First-principles data

Crystal & Case & Functional & Remark & Result \\
\hline
α-cristobalite SiO₂(101) with a surface NH₂ density of 4.9 nm⁻² & etch step (*O)3SiF + H2O(g) → (*O)2SiF(OH) + *OH (H2O breaking the Si-O back bond), simulation box with 1.63 nm² in-plane area & r²SCAN+rVV10 & not checked against measurements; the surface is metastable, as it has a lower form & E_ads = E(surface + reactant) − E(surface) − E(reactant) -0.52 eV; energy of reaction (infinitely separated reactants to product) -0.25 eV \\
Si(100)-2×1 slab with the dangling bond of every dimer atom saturated by one H & reaction Si-H* + AlMeCl2 → Si-AlCl2* + CH4 (ligand exchange on a hydrogen-ended surface), simulation box cross-sectional area: 1.18 nm2 & HSE06-D3(BJ)//r²SCAN+rVV10 & not checked against measurements & E(pre-reaction complex) − E(surface) − E(gas-phase reactant) -0.80 eV; ΔE_rxn (separated reactants → separated products) -0.79 eV; reaction energy ΔE_r before product desorption, referenced to the separated reactants -1.00 eV; energy change on desorption of the product molecule (adsorbed → gas) 0.21 eV \\